DFT results

When ordered In₀.₂₅Ga₀.₇₅Se₀.₇₅S₀.₂₅ [P3m1] is calculated with PBE+D3(BJ), the a is 3.788 Å, the lattice constant c is 15.99 Å, the density is 4.956 g/cm^3, the average nearest-neighbour interatomic distance is 2.489 Å, the minimum distance from In to its nearest neighbors is 2.609 Å and the longest In–neighbour distance in the first coordination sphere is 2.617 Å. When vanadium molybdenum nitride (VMoN₂) [P6̄m2] (-1% isotropic strain within the (0001) plane) is calculated with PBE, the D(E) averaged from about 0.2 eV below to about 0.2 eV above E_F is 0.500 states/eV per atom.